Simulation summary

Compound & Space group & System & Method & Remark & ¹⁷O C$_{Q}$ [MHz] \\
\hline
monoclinic hafnium dioxide & - & complex formed by Hf-site Lu and a Li interstitial defect, charge +1, spin 1/2, about C1 symmetry, nucleus: O with 1 Li at 1.80 Å, 2 Hf at 2.05 to 2.16 Å and 1 Lu at 2.21 Å, 2.82 Å from the atom with the most spin & DD-PBE0 on HSE06 geometries & the sign means little, as η is near 1 & 0.90 \\
alpha-aluminium oxide & R$\bar{3}$c & complex formed by O-site Cl and Al-site Y, charge 0, spin 1/2, about C1 symmetry, nucleus: O with 3 Al at 1.80 to 1.91 Å and 1 Y at 2.16 Å, 2.16 Å from the atom with the most spin & r²SCAN on HSE06 geometries & this charge is never the stable one; the sign means little, as η is near 1 & -2.91 \\